DFT results

We ran r²SCAN+rVV10 on a monoclinic Bi3AsSe3(10-1) slab in P21/m (Se termination above Se and Bi) and found that its vertical relaxation of surface selenium (negative towards the centre of the slab) is 0.05 Å. When a monoclinic La2GaN3(010) slab in C2/c (2 La termination above 2 N) is calculated with r²SCAN, the vertical relaxation of surface lanthanum (negative towards the centre of the slab) is -0.11 Å.